{"formula": "amorphous In-Zn oxide (In:Zn = 2:1)", "case": "O atom (bonded to 2 In and 2 Zn; 2.91 Å from the defect) at interstitial H (charge -1; as a hydroxyl; nearest metals Zn at 2.4 Å, Zn at 2.5 Å, Zn at 2.5 Å, Zn at 2.6 Å and In at 3.0 Å)", "xc": "HSE06 on r2SCAN geometries", "remark": "such values missed their lab check; a learned potential made the glass; it may ionize in a larger cell; metals trap two of the electrons, and in HSE06 such forms are almost never as stable as charge +1", "¹⁷O QCC (C_Q) [MHz]": -2.71}
{"formula": "amorphous In-Ga-O with In:Ga = 1:2", "case": "O atom (bonded to 1 In and 2 Ga; 2.56 Å from the defect) at an O vacancy holding one H (charge -1; as H on metal; the missing O was bonded to 1 In and 2 Ga; nearest metals Ga at 1.6 Å, In at 1.7 Å, Ga at 2.1 Å, Ga at 3.2 Å and Ga at 3.8 Å)", "xc": "r2SCAN meta-GGA", "remark": "such values missed their lab check; a learned potential made the glass; metals trap two of the electrons, and in HSE06 such forms are almost never as stable as charge +1", "¹⁷O QCC (C_Q) [MHz]": 4.22, "electric field gradient asymmetry parameter": 0.85}
{"formula": "amorphous In-Ga-Zn-O (In:Ga:Zn = 3:2:1)", "case": "O atom (bonded to 2 In and 1 Ga at 1.82 to 2.14 Å), defect-free, quenched sample 3", "xc": "r2SCAN with semicore states", "remark": "such values missed their lab check; a learned potential made the glass", "¹⁷O QCC (C_Q) [MHz]": -4.15}
{"formula": "amorphous Ga-Zn-O with Ga:Zn = 1:1", "case": "O atom (neighbours Ga at 1.83 Å (which has 4 O), Ga at 1.85 Å (4 O), Zn at 2.01 Å (3 O); 3.2 Å from the defect) at an O vacancy holding one H (charge +1; as H on metal; the missing O was bonded to 2 Ga and 1 Zn; nearest metals Ga at 1.6 Å, Ga at 2.0 Å, Zn at 2.5 Å, Zn at 3.1 Å and Zn at 3.3 Å)", "xc": "HSE06 on r2SCAN geometries", "remark": "such values missed their lab check; a learned potential made the glass", "¹⁷O QCC (C_Q) [MHz]": 6.09, "electric field gradient asymmetry parameter": 0.56}
{"formula": "amorphous In-Zn-O with In:Zn = 1:3", "case": "O atom (bonded to 3 In and 1 Zn; 3.30 Å from the defect) at an O vacancy (charge +2; the missing O was bonded to 2 In and 2 Zn; nearest metals In at 2.4 Å, In at 2.5 Å, Zn at 2.5 Å, Zn at 2.9 Å and Zn at 2.9 Å)", "xc": "r2SCAN meta-GGA", "remark": "such values missed their lab check; a learned potential made the glass", "¹⁷O QCC (C_Q) [MHz]": 2.73, "electric field gradient asymmetry parameter": 0.80}
{"formula": "amorphous In-Ga-Zn-O (In:Ga:Zn = 4:1:1)", "case": "O atom (bonded to 3 In and 1 Zn; 2.59 Å from the defect) at interstitial H (charge -1; as H on metal; nearest metals In at 1.9 Å, In at 2.0 Å, In at 2.7 Å, In at 2.9 Å and In at 3.5 Å)", "xc": "HSE06 on r2SCAN geometries", "remark": "such values missed their lab check; a learned potential made the glass; usually not the lowest form at this charge", "¹⁷O QCC (C_Q) [MHz]": -1.85}
{"formula": "amorphous In-Zn oxide (In:Zn = 1:2)", "case": "O atom (bonded to 4 Zn at 1.83 to 2.13 Å), defect-free, quenched sample 6", "xc": "r2SCAN with semicore states", "remark": "such values missed their lab check; a learned potential made the glass", "¹⁷O QCC (C_Q) [MHz]": 2.29}
{"formula": "amorphous In-Ga-Zn-O (In:Ga:Zn = 5:1:6)", "case": "O atom (neighbours Ga at 2.00 Å (which has 5 O), Zn at 2.01 Å (4 O), In at 2.06 Å (4 O), Zn at 2.06 Å (4 O); 1.72 Å from the defect) at an O vacancy (charge +2; the missing O was bonded to 2 In and 2 Zn; nearest metals Zn at 2.2 Å, In at 2.2 Å, Zn at 2.6 Å, In at 2.6 Å and Ga at 3.3 Å)", "xc": "LAK on r2SCAN geometries", "remark": "such values missed their lab check; a learned potential made the glass; the sign means little, as η is near 1", "¹⁷O QCC (C_Q) [MHz]": 2.16, "electric field gradient asymmetry parameter": 0.82}
{"formula": "amorphous In-Ga-O with In:Ga = 2:1", "case": "O atom (bonded to 3 In and 1 Ga; to 3 In without the defect; 3.74 Å from the defect) at an O vacancy holding one H (charge +1; as H on metal; the missing O was bonded to 2 In and 2 Ga; nearest metals In at 1.9 Å, Ga at 2.0 Å, In at 2.1 Å, Ga at 2.9 Å and Ga at 3.6 Å)", "xc": "LAK on r2SCAN geometries", "remark": "such values missed their lab check; a learned potential made the glass; includes a lasting rearrangement of the glass", "¹⁷O QCC (C_Q) [MHz]": 1.51}
{"formula": "amorphous In-Ga-O with In:Ga = 3:1", "case": "O atom (bonded to 4 In; 3.37 Å from the defect) at an O vacancy holding two H (charge 0; as two H on metals; the missing O was bonded to 3 In and 1 Ga; nearest metals Ga at 2.1 Å, In at 2.2 Å, In at 2.2 Å, In at 2.3 Å and In at 3.6 Å)", "xc": "HSE06 on r2SCAN geometries", "remark": "such values missed their lab check; a learned potential made the glass", "¹⁷O QCC (C_Q) [MHz]": -1.96}
{"formula": "amorphous Ga-Zn-O with Ga:Zn = 2:1", "case": "O atom (bonded to 2 Ga and 1 Zn; 3.45 Å from the defect) at an O vacancy (charge 0; the missing O was bonded to 2 Ga and 1 Zn; nearest metals Ga at 1.4 Å, Zn at 1.7 Å, Ga at 1.8 Å, Zn at 3.3 Å and Ga at 3.5 Å)", "xc": "r2SCAN meta-GGA", "remark": "such values missed their lab check; a learned potential made the glass", "¹⁷O QCC (C_Q) [MHz]": 5.46, "electric field gradient asymmetry parameter": 0.62}
{"formula": "amorphous In-Ga-Zn-O (In:Ga:Zn = 2:1:3)", "case": "O atom (bonded to 1 In and 3 Zn at 2.02 to 2.26 Å), defect-free, quenched sample 5", "xc": "LAK on r2SCAN geometries", "remark": "such values missed their lab check; a learned potential made the glass", "¹⁷O QCC (C_Q) [MHz]": 2.49}
{"formula": "amorphous InGaZnO4 of low density (5.53 g/cm³)", "case": "O atom (bonded to 2 In and 1 Ga; to 2 In and 2 Ga without the defect; 3.17 Å from the defect) at interstitial H (charge -1; as H on metal; nearest metals Ga at 1.5 Å, Ga at 2.7 Å, Ga at 2.8 Å, Ga at 3.2 Å and Zn at 3.3 Å)", "xc": "HSE06 on r2SCAN geometries", "remark": "such values missed their lab check; a learned potential made the glass; usually not the lowest form at this charge; includes a lasting rearrangement of the glass", "¹⁷O QCC (C_Q) [MHz]": 4.67}
{"formula": "amorphous In-Ga-O with In:Ga = 1:5", "case": "O atom (bonded to 1 In and 2 Ga; 2.83 Å from the defect) at interstitial H (charge -1; as H on metal; nearest metals Ga at 1.5 Å, Ga at 2.6 Å, Ga at 2.7 Å, In at 2.8 Å and Ga at 3.1 Å)", "xc": "LAK on r2SCAN geometries", "remark": "such values missed their lab check; a learned potential made the glass; usually not the lowest form at this charge; includes a lasting rearrangement of the glass", "¹⁷O QCC (C_Q) [MHz]": 2.75}
{"formula": "amorphous In-Ga-Zn-O (In:Ga:Zn = 1:1:4)", "case": "O atom (bonded to 2 In and 2 Zn at 1.92 to 2.27 Å), defect-free, quenched sample 5", "xc": "LAK on r2SCAN geometries", "remark": "such values missed their lab check; a learned potential made the glass; the sign means little, as η is near 1", "¹⁷O QCC (C_Q) [MHz]": 2.62}
{"formula": "amorphous Ga-Zn-O with Ga:Zn = 1:5", "case": "O atom (bonded to 1 Ga and 3 Zn; 3.43 Å from the defect) at interstitial H (charge -1; as a hydroxyl; nearest metals Zn at 2.4 Å, Ga at 2.4 Å, Zn at 2.5 Å, Zn at 2.7 Å and Zn at 2.7 Å)", "xc": "HSE06 on r2SCAN geometries", "remark": "such values missed their lab check; a learned potential made the glass; metals trap two of the electrons, and in HSE06 such forms are almost never as stable as charge +1; includes a lasting rearrangement of the glass", "¹⁷O QCC (C_Q) [MHz]": 2.91}
{"formula": "amorphous In-Ga-Zn-O (In:Ga:Zn = 3:1:1)", "case": "O atom (bonded to 3 In; to 4 In without the defect; 3.30 Å from the defect) at an O vacancy holding one H (charge +1; as H on metal; the missing O was bonded to 2 In, 1 Ga and 1 Zn; nearest metals Ga at 1.7 Å, In at 2.2 Å, In at 2.3 Å, Zn at 2.7 Å and Ga at 3.2 Å)", "xc": "r2SCAN meta-GGA", "remark": "such values missed their lab check; a learned potential made the glass; includes a lasting rearrangement of the glass", "¹⁷O QCC (C_Q) [MHz]": 4.18, "electric field gradient asymmetry parameter": 0.36}
{"formula": "a-Ga₂O₃", "case": "O atom (bonded to 3 Ga; 2.81 Å from the defect) at an O vacancy holding two H (charge +2; as one H on metal and a hydroxyl; the missing O was bonded to 3 Ga; nearest metals Ga at 1.9 Å, Ga at 2.3 Å, Ga at 2.5 Å, Ga at 2.7 Å and Ga at 2.9 Å)", "xc": "LAK on r2SCAN geometries", "remark": "such values missed their lab check; a learned potential made the glass", "¹⁷O QCC (C_Q) [MHz]": 4.63}
{"formula": "amorphous In-Ga-O with In:Ga = 1:1", "case": "O atom (neighbours Ga at 1.83 Å (which has 3 O), Ga at 1.86 Å (4 O), In at 2.31 Å (6 O); 2.58 Å from the defect) at an O vacancy holding one H (charge -1; as H on metal; the missing O was bonded to 1 In and 2 Ga; nearest metals Ga at 1.7 Å, In at 2.0 Å, Ga at 3.0 Å, Ga at 3.5 Å and Ga at 3.5 Å)", "xc": "r2SCAN meta-GGA", "remark": "such values missed their lab check; a learned potential made the glass; it may ionize in a larger cell; metals trap two of the electrons, and in HSE06 such forms are almost never as stable as charge +1; includes a lasting rearrangement of the glass", "¹⁷O QCC (C_Q) [MHz]": 5.05, "electric field gradient asymmetry parameter": 0.38}
{"formula": "amorphous In-Ga-Zn-O (In:Ga:Zn = 5:1:3)", "case": "O atom (bonded to 3 In and 1 Zn; 3.70 Å from the defect) at interstitial H (charge +1; as a hydroxyl; nearest metals In at 2.5 Å, In at 2.6 Å, Zn at 2.6 Å, In at 2.7 Å and Zn at 2.7 Å)", "xc": "r2SCAN meta-GGA", "remark": "such values missed their lab check; a learned potential made the glass", "¹⁷O QCC (C_Q) [MHz]": 1.84, "electric field gradient asymmetry parameter": 0.70}
{"formula": "amorphous In-Ga-Zn-O (In:Ga:Zn = 2:3:1)", "case": "O atom (bonded to 2 In, 1 Ga and 1 Zn at 1.86 to 2.45 Å), defect-free, quenched sample 8", "xc": "r2SCAN with semicore states", "remark": "such values missed their lab check; a learned potential made the glass", "¹⁷O QCC (C_Q) [MHz]": -1.20}
{"formula": "amorphous In-Ga-Zn-O (In:Ga:Zn = 2:1:2)", "case": "O atom (bonded to 2 In, 1 Ga and 1 Zn; 3.09 Å from the defect) at interstitial H (charge -1; as a hydroxyl; nearest metals Zn at 2.4 Å, In at 2.5 Å, Zn at 2.6 Å, Zn at 3.0 Å and In at 3.0 Å)", "xc": "LAK on r2SCAN geometries", "remark": "such values missed their lab check; a learned potential made the glass; it may ionize in a larger cell; metals trap two of the electrons, and in HSE06 such forms are almost never as stable as charge +1; includes a lasting rearrangement of the glass", "¹⁷O QCC (C_Q) [MHz]": 3.39}
{"formula": "amorphous In-Ga-Zn-O (In:Ga:Zn = 10:1:1)", "case": "O atom (bonded to 3 In and 1 Ga; 2.52 Å from the defect) at an O vacancy holding two H (charge 0; as two H on metals; the missing O was bonded to 2 In and 1 Ga; nearest metals In at 1.8 Å, In at 2.1 Å, Ga at 2.9 Å, In at 3.2 Å and In at 3.5 Å)", "xc": "HSE06 on r2SCAN geometries", "remark": "such values missed their lab check; a learned potential made the glass", "¹⁷O QCC (C_Q) [MHz]": -3.26}
{"formula": "amorphous In-Zn oxide (In:Zn = 5:1)", "case": "O atom (bonded to 4 In; 2.68 Å from the defect) at an O vacancy holding one H (charge +1; as H on metal; the missing O was bonded to 4 In; nearest metals In at 2.1 Å, In at 2.2 Å, In at 2.2 Å, In at 2.4 Å and In at 3.8 Å)", "xc": "r2SCAN meta-GGA", "remark": "such values missed their lab check; a learned potential made the glass; includes a lasting rearrangement of the glass", "¹⁷O QCC (C_Q) [MHz]": 2.68, "electric field gradient asymmetry parameter": 0.52}
{"formula": "amorphous In-Ga-Zn-O (In:Ga:Zn = 1:2:1)", "case": "O atom (bonded to 1 In and 2 Ga; 3.69 Å from the defect) at an O vacancy (charge 0; the missing O was bonded to 1 In, 1 Ga and 1 Zn; nearest metals In at 1.3 Å, Ga at 1.7 Å, Zn at 3.2 Å, In at 3.4 Å and Zn at 3.5 Å)", "xc": "r2SCAN meta-GGA", "remark": "such values missed their lab check; a learned potential made the glass; includes a lasting rearrangement of the glass", "¹⁷O QCC (C_Q) [MHz]": 4.96, "electric field gradient asymmetry parameter": 0.83}
{"formula": "amorphous Ga-Zn-O with Ga:Zn = 5:1", "case": "O atom (bonded to 3 Ga at 1.82 to 2.04 Å), defect-free, quenched sample 7", "xc": "r2SCAN with semicore states", "remark": "such values missed their lab check; a learned potential made the glass", "¹⁷O QCC (C_Q) [MHz]": 4.95}
{"formula": "amorphous In-Ga-Zn-O (In:Ga:Zn = 2:1:1)", "case": "O atom (bonded to 2 In, 1 Ga and 1 Zn; 3.25 Å from the defect) at an O vacancy (charge 0; the missing O was bonded to 1 In, 2 Ga and 1 Zn; nearest metals Ga at 1.6 Å, Ga at 1.6 Å, In at 2.2 Å, Zn at 2.4 Å and In at 3.7 Å)", "xc": "r2SCAN meta-GGA", "remark": "such values missed their lab check; a learned potential made the glass", "¹⁷O QCC (C_Q) [MHz]": -1.94, "electric field gradient asymmetry parameter": 0.41}
{"formula": "amorphous In-Ga-Zn-O (In:Ga:Zn = 3:1:2)", "case": "O atom (bonded to 3 In and 1 Zn; 3.32 Å from the defect) at interstitial H (charge -1; as H on metal; nearest metals Zn at 1.6 Å, Zn at 1.8 Å, Zn at 3.0 Å, Zn at 3.6 Å and Ga at 3.7 Å)", "xc": "LAK on r2SCAN geometries", "remark": "such values missed their lab check; a learned potential made the glass; usually not the lowest form at this charge; includes a lasting rearrangement of the glass", "¹⁷O QCC (C_Q) [MHz]": 2.10}
{"formula": "amorphous In-Zn-O with In:Zn = 1:1", "case": "O atom (bonded to 1 In and 3 Zn; to 1 In and 2 Zn without the defect; 3.95 Å from the defect) at an O vacancy (charge +2; the missing O was bonded to 1 In and 2 Zn; nearest metals Zn at 2.1 Å, Zn at 2.1 Å, In at 2.5 Å, In at 3.4 Å and Zn at 3.5 Å)", "xc": "HSE06 on r2SCAN geometries", "remark": "such values missed their lab check; a learned potential made the glass", "¹⁷O QCC (C_Q) [MHz]": 2.39}
{"formula": "amorphous Ga-Zn-O with Ga:Zn = 1:2", "case": "O atom (bonded to 2 Ga and 1 Zn; 2.81 Å from the defect) at an O vacancy (charge +2; the missing O was bonded to 1 Ga and 3 Zn; nearest metals Zn at 2.5 Å, Zn at 2.7 Å, Zn at 2.8 Å, Zn at 2.9 Å and Ga at 3.0 Å)", "xc": "LAK on r2SCAN geometries", "remark": "such values missed their lab check; a learned potential made the glass; includes a lasting rearrangement of the glass; the sign means little, as η is near 1", "¹⁷O QCC (C_Q) [MHz]": -4.30}